Calculated properties

According to r2SCAN, an O atom (bonded to 2 In and 1 Ga at 1.86 to 2.15 Å) in amorphous InGaZnO₄ with a low mass density of 4.75 g cm⁻³ (defect-free, quenched sample 4) (remark: such values missed their lab check; a learned potential made the glass) has a ¹⁷O quadrupolar coupling constant C_Q of 6.06 MHz and an electric-field-gradient (EFG) asymmetry η of 0.54.

At the HSE06 on r2SCAN geometries level, an O atom (bonded to 2 Ga and 2 Zn; 2.81 Å from the defect) at interstitial H (charge -1; as a hydroxyl; nearest metals Zn at 2.4 Å, In at 2.7 Å, In at 2.8 Å, Ga at 2.9 Å and In at 3.1 Å) in amorphous In-Ga-Zn oxide (In:Ga:Zn = 2:2:1) (remark: such values missed their lab check; a learned potential made the glass; metals trap two of the electrons, and in HSE06 such forms are almost never as stable as charge +1) shows a ¹⁷O quadrupolar coupling constant C_Q of 3.52 MHz.

According to LAK on r2SCAN geometries, an O atom (bonded to 3 In and 1 Zn; 3.49 Å from the defect) at interstitial H (charge +1; as a hydroxyl; nearest metals Zn at 2.3 Å, In at 2.6 Å, In at 2.7 Å, In at 2.8 Å and In at 2.8 Å) in amorphous indium zinc oxide with an atomic In:Zn ratio of 2:1 (remark: such values missed their lab check; a learned potential made the glass) has a ¹⁷O quadrupolar coupling constant C_Q of -2.64 MHz.

According to LAK on r2SCAN geometries, an O atom (bonded to 1 In and 2 Ga; 2.52 Å from the defect) at interstitial H (charge +1; as a hydroxyl; nearest metals Ga at 2.7 Å, In at 2.8 Å, In at 2.8 Å, In at 2.8 Å and Zn at 2.9 Å) in a-InGaZnO (In:Ga:Zn = 3:1:2) (remark: such values missed their lab check; a learned potential made the glass; includes a lasting rearrangement of the glass) has a ¹⁷O quadrupolar coupling constant C_Q of 3.97 MHz.